Simulation summary

| Crystal | Symmetry | Method | Remark | Formation energy [eV/atom] |
|---|---|---|---|---|
| Ni2CaO5 | Pmmn, orthorhombic | N12 | doubtful: it includes the strain energy of another functional's geometry | -1.10 |